Relaxed structures from a DFT study of interstitial Mg at the threading screw (c-type) dislocation in AlN (P63mc)

They can include metastable forms and reference structures, such as a clean host or a free molecule. Learned potentials proposed many of the starting structures, and made any amorphous part.

The defect in the dipole's cell (Al336MgN336, charge -1, net moment 1 μB), relaxed in r2SCAN:
673
Lattice="17.0646 -18.8737 2.4891 20.2065 18.8737 -2.4891 0 0 9.9566" pbc="T T T"
N 26.642 11.686 -1.425
N 15.851 14.327 -1.367
N 17.379 11.671 -1.345
N 20.456 11.699 -1.218
N 23.547 11.705 -1.245
N 18.912 14.411 -1.139
N 22.009 14.41 -1.077
Al 14.227 9.89 -1.014
Al 26.665 9.882 -0.878
N 20.457 17.115 -0.852
Al 15.792 7.225 -0.81
Al 17.347 9.887 -0.766
Al 15.799 12.546 -0.846
Al 25.087 7.216 -0.733
Al 20.444 9.897 -0.654
Al 23.548 9.902 -0.69
Al 25.117 12.581 -0.687
Al 18.887 7.196 -0.631
Al 21.989 7.202 -0.602
Al 18.895 12.594 -0.645
Al 22.003 12.593 -0.59
Al 17.335 15.29 -0.578
Al 17.33 4.508 -0.531
Al 23.536 4.511 -0.472
Al 20.429 4.507 -0.43
Al 20.451 15.287 -0.432
Al 18.874 1.813 -0.191
Al 21.953 1.815 -0.157
Al 25.026 1.799 -0.208
N 4.925 4.514 -0.123
Al 1.822 0.887 0.046
Al 17.307 -0.879 0.126
Al 20.421 -0.88 0.132
Al 4.908 0.885 0.068
Al 32.867 0.899 0.069
Al 36.002 0.88 0.059
N 32.831 4.494 0.128
N 7.983 4.621 0.094
Al 14.115 -0.922 0.216
Al 23.523 -0.878 0.201
Al 7.943 0.928 0.242
N 9.333 2.081 0.172
N 28.055 -2.012 0.315
Al 26.586 -0.886 0.406
N 9.596 7.212 0.414
Al 15.768 -3.579 0.511
Al 6.459 3.599 0.471
N 11.069 -4.503 0.599
Al 25.077 -3.586 0.611
N 29.681 4.42 0.646
N 11.155 4.51 0.597
N 11.151 9.892 0.566
N 29.776 -4.514 0.702
Al 11.057 1.497 0.678
Al 12.666 -3.532 0.83
Al 31.318 3.462 0.772
Al 7.979 6.353 0.813
N 12.703 7.206 0.774
Al 26.609 -6.322 0.939
Al 29.728 -1.333 0.949
Al 9.446 3.776 0.884
N 28.182 7.177 0.871
N 14.255 9.893 0.887
N 7.979 -4.487 1.047
Al 28.105 -3.701 1.039
N 31.492 -1.952 1.027
N 12.862 1.964 1.049
N 26.631 9.874 1.022
N 15.814 12.584 1.049
N 14.27 4.555 1.115
N 15.807 7.21 1.09
N 17.357 9.895 1.132
Al 11.131 -6.289 1.174
N 9.563 -1.741 1.213
N 26.577 4.508 1.165
Al 29.775 6.233 1.237
Al 11.113 6.308 1.179
N 25.056 7.205 1.163
N 20.441 9.901 1.246
N 23.53 9.906 1.209
N 25.092 12.597 1.216
Al 9.57 -8.994 1.307
Al 29.738 -6.302 1.289
N 4.903 -4.473 1.33
N 18.887 7.185 1.268
N 21.974 7.194 1.299
Al 12.669 9 1.332
N 18.904 12.611 1.254
N 21.996 12.609 1.309
N 17.36 15.323 1.317
N 17.328 4.475 1.368
N 23.504 4.49 1.43
Al 8.016 -6.303 1.543
Al 9.566 -3.622 1.504
N 6.435 -1.774 1.513
N 34.409 -1.731 1.531
N 20.416 4.48 1.471
Al 28.221 8.967 1.456
Al 14.226 11.686 1.473
N 20.457 15.311 1.467
Al 31.328 -3.677 1.585
N 3.356 -1.766 1.639
N 15.75 1.748 1.605
Al 12.694 3.682 1.572
Al 14.228 6.346 1.591
Al 15.783 9.007 1.628
N 18.85 1.772 1.71
N 21.928 1.777 1.745
N 24.946 1.777 1.692
Al 28.12 3.65 1.742
Al 26.636 6.315 1.651
Al 25.094 8.994 1.722
Al 26.652 11.648 1.657
Al 17.343 11.687 1.734
Al 15.787 14.375 1.695
N 27.9 1.807 1.759
Al 17.324 6.299 1.831
Al 18.888 8.991 1.805
Al 21.991 8.998 1.841
Al 23.55 11.691 1.833
Al 6.47 -3.609 1.902
N 1.816 0.93 1.945
Al 15.759 3.607 1.938
Al 20.43 6.298 1.937
Al 23.534 6.304 1.889
Al 20.443 11.694 1.858
Al 18.886 14.394 1.935
N 17.295 -0.93 2.021
N 20.417 -0.922 2.034
N 4.912 0.932 1.972
N 35.976 0.941 1.951
N 32.767 1.031 2.004
Al 25.065 3.609 2.025
Al 22.001 14.385 2.001
Al 3.358 -3.596 2.051
N 14.089 -0.977 2.137
N 23.528 -0.926 2.111
Al 32.799 -0.884 2.127
N 7.947 0.939 2.105
Al 18.865 3.604 2.109
Al 21.969 3.608 2.14
Al 7.89 -0.888 2.212
Al 10.682 -0.732 2.194
Al 29.261 0.633 2.208
Al 14.121 0.947 2.208
Al 20.446 17.076 2.226
N 18.885 -14.365 2.297
N 18.869 -3.608 2.292
N 21.984 -3.608 2.333
Al 1.802 -0.904 2.334
Al 4.898 -0.909 2.313
N 26.624 -0.95 2.299
Al 35.957 -0.898 2.303
N 15.765 -14.36 2.36
N 15.751 -3.617 2.406
Al 17.297 0.911 2.369
Al 20.397 0.913 2.424
Al 26.419 0.89 2.424
N 10.966 0.986 2.431
N 6.478 3.624 2.376
N 17.325 -11.679 2.489
N 20.435 -11.67 2.476
N 18.879 -8.982 2.522
N 17.32 -6.296 2.504
N 20.431 -6.289 2.466
N 25.095 -3.618 2.515
Al 23.464 0.918 2.457
N 23.527 -11.638 2.609
N 15.769 -8.998 2.622
N 21.984 -8.97 2.569
N 23.544 -6.294 2.581
Al 3.364 1.787 2.643
N 14.205 -11.676 2.656
N 14.209 -6.34 2.692
N 12.639 -3.684 2.735
Al 15.738 -1.768 2.75
Al 18.865 -1.779 2.703
Al 21.977 -1.779 2.747
Al 34.41 1.795 2.666
N 9.552 3.695 2.743
N 31.296 3.685 2.701
N 8.024 6.329 2.713
Al 17.33 -15.287 2.822
Al 20.43 -15.29 2.828
N 25.1 -8.986 2.76
N 26.649 -6.316 2.84
N 29.744 -1.127 2.835
Al 6.44 1.787 2.76
Al 14.228 -15.29 2.95
N 12.641 -8.995 2.87
N 28.18 -3.671 2.933
Al 25.087 -1.781 2.904
Al 18.883 -12.59 3.011
N 11.072 -11.692 2.964
Al 17.328 -4.477 2.988
Al 20.428 -4.473 2.952
Al 9.493 1.848 3.039
Al 4.913 4.49 2.953
Al 15.781 -12.591 3.095
Al 21.974 -12.581 3.074
Al 17.337 -9.894 3.134
Al 20.43 -9.881 3.111
Al 18.883 -7.179 3.085
Al 21.977 -7.17 3.128
N 11.084 -6.306 3.074
Al 23.529 -4.476 3.064
N 11.154 6.279 3.08
N 29.739 6.317 3.138
Al 23.515 -9.863 3.239
N 9.532 -8.995 3.205
Al 15.792 -7.204 3.195
N 29.775 -6.295 3.189
Al 14.243 -4.541 3.184
Al 7.978 4.525 3.226
Al 32.896 4.537 3.163
N 12.703 8.974 3.233
Al 12.669 -12.598 3.325
Al 14.23 -9.893 3.304
Al 25.07 -7.189 3.318
Al 12.73 -1.962 3.326
Al 28.19 -1.85 3.347
Al 31.348 1.962 3.289
N 7.957 -6.332 3.443
Al 26.597 -4.514 3.362
N 9.426 -3.728 3.374
N 28.189 8.991 3.357
N 14.264 11.668 3.372
Al 26.63 -9.872 3.495
Al 12.678 -7.208 3.47
N 31.334 -3.588 3.473
N 12.663 3.521 3.47
N 14.242 6.273 3.485
N 26.584 6.359 3.548
Al 9.563 7.197 3.485
N 15.805 8.975 3.526
Al 11.119 -9.911 3.602
Al 28.183 -7.186 3.616
N 28.073 3.819 3.576
N 25.069 9.01 3.621
Al 11.119 9.891 3.646
N 17.375 11.67 3.63
N 26.634 11.672 3.557
N 15.86 14.348 3.581
Al 11.102 -4.518 3.663
Al 11.07 4.499 3.695
Al 29.757 4.546 3.738
N 17.339 6.269 3.73
N 18.903 8.975 3.704
N 21.989 8.991 3.742
N 23.546 11.707 3.733
Al 9.566 -7.217 3.827
Al 29.729 -4.506 3.782
N 6.432 -3.576 3.811
N 10.968 -1.379 3.798
N 29.653 1.357 3.816
N 15.776 3.563 3.828
N 20.433 6.277 3.836
N 23.518 6.288 3.79
N 20.457 11.694 3.759
N 18.92 14.397 3.837
N 25.053 3.588 3.928
Al 12.657 7.194 3.864
Al 28.211 7.198 3.942
N 22.014 14.408 3.902
N 3.344 -3.569 3.95
N 32.826 -0.81 4.031
N 18.872 3.575 4.007
N 21.965 3.579 4.039
Al 14.224 9.883 3.966
Al 31.155 -1.774 4.127
N 7.912 -0.869 4.06
N 14.114 0.865 4.123
Al 26.659 9.876 4.103
Al 15.798 12.559 4.119
N 20.477 17.107 4.126
Al 7.968 -4.599 4.161
Al 9.291 -2.06 4.199
N 1.804 -0.873 4.233
N 4.89 -0.875 4.213
N 35.967 -0.865 4.198
Al 27.958 2.034 4.209
Al 14.189 4.489 4.168
Al 15.769 7.192 4.168
Al 25.075 7.233 4.248
Al 17.338 9.88 4.21
N 17.296 0.877 4.261
N 20.408 0.883 4.321
N 26.513 0.855 4.279
Al 12.447 1.766 4.283
Al 26.577 4.622 4.285
Al 18.877 7.19 4.345
Al 20.44 9.893 4.324
Al 23.543 9.906 4.289
Al 18.896 12.585 4.332
Al 25.117 12.583 4.292
Al 4.902 -4.502 4.408
N 23.496 0.885 4.356
Al 17.303 4.496 4.445
Al 21.982 7.201 4.378
Al 22.003 12.593 4.388
Al 17.349 15.271 4.402
N 3.404 1.817 4.542
N 34.515 1.864 4.55
Al 20.42 4.502 4.548
Al 23.526 4.509 4.507
Al 20.457 15.281 4.545
Al 6.437 -1.809 4.648
N 15.805 -1.823 4.645
N 18.894 -1.807 4.603
N 22.011 -1.805 4.649
Al 34.359 -1.784 4.583
Al 15.696 1.804 4.624
N 20.437 -15.256 4.728
N 17.328 -15.248 4.721
Al 3.351 -1.805 4.723
N 6.533 1.812 4.662
N 14.215 -15.226 4.841
N 25.166 -1.805 4.811
Al 18.848 1.811 4.78
Al 21.958 1.816 4.83
Al 25.055 1.822 4.811
N 18.887 -12.568 4.91
N 17.335 -4.502 4.887
N 20.446 -4.491 4.853
N 9.714 1.857 4.897
N 4.952 4.505 4.855
N 15.774 -12.56 4.994
N 21.992 -12.564 4.975
N 17.337 -9.886 5.033
N 20.442 -9.875 5.012
N 18.89 -7.187 4.985
N 21.999 -7.179 5.029
N 23.569 -4.49 4.967
Al 1.842 0.89 5.021
Al 36.031 0.9 5.014
Al 17.329 -17.081 5.119
N 23.545 -9.868 5.138
N 15.794 -7.221 5.093
N 14.27 -4.612 5.08
Al 17.346 -0.88 5.094
Al 20.445 -0.879 5.112
Al 4.949 0.882 5.056
Al 33.023 0.949 5.127
N 31.65 2.158 5.126
N 8.065 4.518 5.117
N 32.947 4.67 5.057
N 12.658 -12.525 5.212
N 14.217 -9.868 5.202
N 25.11 -7.193 5.216
N 12.912 -2.075 5.16
Al 14.303 -0.926 5.242
Al 23.566 -0.874 5.184
Al 8.14 0.921 5.17
N 26.681 -4.505 5.255
N 28.397 -1.776 5.287
Al 15.783 -14.385 5.444
Al 18.883 -14.388 5.376
N 26.663 -9.886 5.393
N 12.653 -7.202 5.372
Al 18.892 -3.573 5.371
Al 21.996 -3.57 5.412
Al 26.721 -0.842 5.387
N 9.61 7.198 5.382
N 11.094 -9.88 5.501
N 28.225 -7.203 5.515
Al 20.438 -6.269 5.546
Al 15.794 -3.594 5.472
Al 6.485 3.582 5.465
N 11.152 9.883 5.544
Al 17.34 -11.689 5.568
Al 20.432 -11.681 5.554
Al 18.888 -8.979 5.599
Al 21.98 -8.967 5.65
Al 17.344 -6.282 5.578
N 11.09 -4.503 5.564
Al 25.103 -3.562 5.607
Al 29.914 1.526 5.622
N 11.178 4.503 5.588
N 29.751 4.559 5.615
Al 14.238 -11.672 5.725
Al 23.516 -11.664 5.697
Al 15.8 -8.999 5.701
N 9.538 -7.2 5.728
Al 23.54 -6.267 5.662
N 29.799 -4.524 5.675
Al 11.182 -1.504 5.653
Al 25.081 -8.978 5.839
Al 14.27 -6.348 5.784
Al 9.582 3.527 5.806
Al 31.461 3.856 5.819
Al 8.02 6.296 5.783
N 12.7 7.192 5.76
N 28.177 7.215 5.846
Al 12.68 -8.995 5.946
Al 26.638 -6.284 5.915
Al 12.8 -3.774 5.865
N 14.256 9.878 5.864
Al 11.126 -11.677 6.041
Al 28.208 -3.568 5.974
N 9.375 -1.963 6.011
N 26.637 9.906 6.003
N 15.841 12.537 6.018
Al 11.129 -6.306 6.138
N 7.968 -4.552 6.066
N 31.398 -1.851 6.065
N 28.128 1.931 6.101
N 14.259 4.486 6.05
N 15.802 7.187 6.063
N 25.059 7.225 6.146
N 17.363 9.874 6.108
N 12.676 1.736 6.219
N 26.564 4.568 6.159
Al 11.111 6.286 6.169
Al 29.777 6.317 6.239
N 18.891 7.18 6.245
N 20.446 9.897 6.225
N 23.533 9.914 6.188
N 18.914 12.599 6.234
N 25.102 12.611 6.191
Al 9.572 -8.997 6.281
Al 29.738 -6.297 6.279
N 4.904 -4.468 6.308
N 17.331 4.478 6.347
N 21.979 7.193 6.277
Al 12.67 8.989 6.311
N 22.003 12.61 6.288
N 17.38 15.296 6.311
N 20.428 4.477 6.449
N 23.521 4.481 6.407
Al 28.222 8.997 6.438
Al 14.235 11.671 6.444
N 20.471 15.306 6.445
Al 8.011 -6.343 6.544
Al 9.544 -3.684 6.532
Al 31.334 -3.657 6.502
N 34.448 -1.778 6.484
N 6.484 -1.746 6.545
N 15.806 1.777 6.528
Al 12.675 3.618 6.504
Al 14.223 6.301 6.544
N 3.376 -1.764 6.624
Al 28.158 3.675 6.582
Al 15.783 8.99 6.601
Al 26.673 11.687 6.636
Al 29.914 -1.009 6.668
N 18.881 1.775 6.68
N 21.983 1.776 6.725
N 25.115 1.766 6.704
Al 26.64 6.347 6.653
Al 25.099 9.013 6.703
Al 17.359 11.659 6.713
Al 15.837 14.295 6.69
Al 17.327 6.298 6.809
Al 18.894 8.983 6.783
Al 21.997 8.997 6.819
Al 20.453 11.69 6.837
Al 23.56 11.699 6.811
Al 6.477 -3.605 6.881
N 1.862 0.929 6.921
N 36.076 0.937 6.915
Al 15.768 3.611 6.915
Al 20.436 6.296 6.914
Al 23.543 6.304 6.865
Al 18.908 14.381 6.917
N 17.371 -17.045 7.013
Al 3.364 -3.595 7.033
N 17.342 -0.928 7
N 20.448 -0.92 7.012
N 4.964 0.933 6.951
N 33.151 0.92 6.965
Al 25.099 3.619 7.016
Al 22.016 14.386 6.979
N 14.296 -0.942 7.108
N 23.573 -0.924 7.08
Al 32.905 -0.899 7.099
N 8.164 0.978 7.089
Al 18.876 3.606 7.084
Al 21.985 3.607 7.122
Al 8.114 -0.946 7.158
Al 11.576 0.705 7.195
N 30.342 0.713 7.151
Al 14.359 0.884 7.221
Al 20.468 17.074 7.202
N 18.902 -14.364 7.276
N 15.794 -14.346 7.344
N 18.887 -3.606 7.272
N 22 -3.604 7.311
Al 1.821 -0.905 7.311
Al 4.937 -0.907 7.296
N 26.757 -0.95 7.284
Al 35.982 -0.902 7.265
Al 17.343 0.914 7.342
N 20.44 -6.289 7.445
N 15.775 -3.618 7.378
N 11.266 -1.011 7.422
Al 20.435 0.916 7.398
Al 23.554 0.921 7.425
Al 26.75 0.967 7.421
N 6.502 3.621 7.361
N 17.34 -11.671 7.467
N 20.448 -11.674 7.455
N 18.888 -8.981 7.5
N 21.995 -8.978 7.549
N 17.332 -6.294 7.479
N 25.117 -3.602 7.5
N 23.553 -11.67 7.593
N 14.24 -11.62 7.626
N 15.784 -8.98 7.601
N 23.553 -6.29 7.56
Al 3.401 1.787 7.618
N 25.105 -8.994 7.736
N 14.227 -6.322 7.685
N 12.695 -3.698 7.725
Al 18.895 -1.776 7.685
Al 22.006 -1.771 7.724
Al 6.517 1.77 7.696
Al 34.574 1.795 7.689
Al 31.663 1.88 7.668
N 9.611 3.681 7.711
N 31.357 3.729 7.661
N 8.038 6.339 7.675
Al 17.348 -15.284 7.802
Al 20.448 -15.291 7.806
N 12.65 -8.973 7.848
N 26.655 -6.328 7.807
Al 15.811 -1.784 7.771
Al 14.246 -15.258 7.915
N 11.092 -11.645 7.949
Al 20.442 -4.471 7.931
N 28.218 -3.691 7.861
Al 25.132 -1.744 7.871
Al 4.927 4.484 7.935
Al 18.893 -12.589 7.989
N 11.089 -6.277 8.039
Al 17.343 -4.479 7.962
Al 23.543 -4.468 8.044
Al 12.755 -1.855 8.034
Al 15.793 -12.574 8.067
Al 21.987 -12.59 8.056
Al 17.345 -9.887 8.113
Al 20.437 -9.883 8.09
Al 18.891 -7.179 8.063
Al 21.985 -7.173 8.106
N 11.158 6.303 8.07
N 29.739 6.293 8.138
Al 23.528 -9.882 8.215
N 9.535 -8.966 8.184
Al 15.805 -7.193 8.182
N 29.777 -6.312 8.178
Al 14.273 -4.522 8.212
Al 8.007 4.54 8.156
Al 32.919 4.53 8.194
N 12.706 8.986 8.21
Al 12.722 -12.499 8.317
Al 14.247 -9.859 8.285
Al 25.075 -7.195 8.291
Al 26.619 -4.527 8.309
Al 9.524 1.96 8.297
N 28.19 8.986 8.338
N 14.266 11.671 8.345
Al 12.684 -7.188 8.444
N 7.996 -6.27 8.44
N 31.423 -3.737 8.393
N 9.578 -3.526 8.429
Al 28.139 -1.943 8.432
N 12.815 3.724 8.373
N 28.109 3.675 8.438
N 14.282 6.329 8.445
Al 26.632 -9.886 8.471
N 29.885 -1.347 8.534
N 26.604 6.329 8.544
Al 9.564 7.202 8.468
N 15.816 8.994 8.501
Al 11.125 -9.874 8.585
Al 28.183 -7.195 8.598
N 25.078 9.005 8.6
Al 11.118 9.889 8.623
Al 11.172 -4.5 8.662
Al 29.756 -4.515 8.75
Al 11.142 4.518 8.656
Al 29.752 4.47 8.684
N 17.35 6.28 8.711
N 18.907 8.978 8.683
N 21.992 8.992 8.719
Al 9.582 -7.19 8.819
N 6.462 -3.56 8.772
N 11.281 1.364 8.787
N 15.805 3.576 8.825
N 20.439 6.28 8.814
N 23.522 6.288 8.763
Al 12.674 7.21 8.83
N 3.363 -3.568 8.931
N 25.053 3.583 8.91
Al 28.22 7.187 8.929
N 32.927 -0.88 8.976
Al 30.015 0.516 9.037
N 18.887 3.577 8.983
N 21.97 3.582 9.02
Al 8.048 -4.488 9.121
Al 31.495 -2.037 9.146
N 8.124 -0.864 9.072
N 14.334 0.865 9.066
Al 9.79 -1.766 9.228
N 1.826 -0.875 9.211
N 4.943 -0.873 9.189
N 35.997 -0.871 9.168
N 17.346 0.878 9.24
Al 12.953 2.056 9.195
Al 26.649 4.543 9.215
Al 14.269 4.597 9.168
N 26.47 0.785 9.305
N 20.412 0.88 9.294
N 23.466 0.871 9.312
Al 4.931 -4.489 9.384
N 3.373 1.818 9.517
Al 6.541 -1.801 9.566
N 18.862 -1.807 9.586
N 21.978 -1.811 9.624
Al 34.423 -1.799 9.582
N 6.451 1.828 9.59
N 31.365 1.802 9.551
N 34.455 1.82 9.587
N 20.454 -15.255 9.706
N 17.348 -15.248 9.704
Al 3.384 -1.803 9.693
N 15.725 -1.808 9.672
Al 15.8 1.81 9.667
Mg 28.024 1.95 9.673
N 14.238 -15.236 9.824
N 20.43 -4.493 9.831
N 25.077 -1.838 9.768
N 18.89 -12.565 9.889
N 17.309 -4.494 9.865
N 23.543 -4.506 9.943
N 12.546 -1.858 9.892
N 15.778 -12.552 9.968
N 21.997 -12.57 9.955
N 17.33 -9.876 10.013
N 20.438 -9.876 9.99
N 18.878 -7.183 9.964
N 21.988 -7.183 10.005
Al 17.384 -17.082 10.101
N 23.54 -9.874 10.112
N 15.768 -7.191 10.079
N 14.19 -4.514 10.102
N 12.676 -12.529 10.218
N 14.214 -9.862 10.185
N 25.09 -7.216 10.19
N 26.626 -4.581 10.209
N 12.638 -7.193 10.343
Al 18.874 -3.573 10.349
Al 15.798 -14.374 10.415
Al 18.897 -14.385 10.354
N 26.661 -9.885 10.372
Al 21.98 -3.574 10.388
Al 17.341 -11.683 10.545
Al 20.435 -11.681 10.532
N 11.091 -9.882 10.483
N 28.215 -7.207 10.499
Al 20.43 -6.27 10.523
Al 18.884 -8.976 10.578
Al 21.977 -8.97 10.625
Al 17.332 -6.274 10.561
Al 23.528 -6.278 10.636
Al 14.249 -11.665 10.716
Al 23.521 -11.667 10.667
Al 15.79 -8.981 10.682
N 9.541 -7.193 10.716
Al 25.073 -8.99 10.816
Al 14.228 -6.295 10.757
Al 12.676 -8.987 10.926
Al 11.124 -11.686 11.025
N 17.342 -17.054 12.001
